DFT results

Crystal & Case & Theory & Remark & Result \\
\hline
monoclinic HfO$_{2}$ & silicon-magnesium pair (Si$_\text{Hf}$–Mg$_\text{Hf}$), charge -2, atom: O with 1 Si at 1.64 Å, 1 Hf at 2.06 Å and 1 Mg at 2.08 Å, 1.6 Å from the defect & r²SCAN & - & Bader charge of O (ground state) -1.51 e; change in the Bader charge of O (from the perfect crystal) -0.22 e \\
amorphous SiO$_{2}$ surface at a coverage of 4.1 OH per nm² & surface O atom (bonded to H and Si, and to Mg of the adsorbate; 0.4 Å below the adsorbate-free surface's top heavy atom) beside the adsorbed product of the step O-H* + O-Mg(C5H5)* → (O)2Mg* + CpH (earlier: MgCp2 binds at O-H and loses Cp as CpH), 0.69 nm⁻² coverage & r²SCAN on r²SCAN+rVV10 geometries & one small patch, and a learned potential made the glass; the surface is metastable, as it has a lower form; the product may have lower forms & Bader charge of O (ground state) -1.45 e; Bader charge of O (with the core hole, counting its charge) -0.90 e \\
α-Al$_{2}$O$_{3}$ (0001) (hydroxylated, bridging OH: 15.3 nm⁻²) & surface O atom (bonded to H and 2 Al, and to Ga of the adsorbate; donating 2 H bonds to O; level with the adsorbate-free surface's top heavy atom) beside intact adsorbed GaCl, 0.73 nm⁻² coverage & r²SCAN on r²SCAN+rVV10 geometries & partly dissociated, with a bond stretched by over 18% & Bader charge of O (ground state) -1.48 e; Bader charge of O (with the core hole, counting its charge) -0.93 e \\